First-principles data

Compound & Symmetry & System & Method & Mean density of states in a window of roughly ±0.2 eV centred on E$_{F}$ [states/eV per atom] \\
\hline
AgInSn(110) & F$\bar{4}$3m, no. 216 & t$_{film}$ = 7.0 Å & GAM & 0.658 \\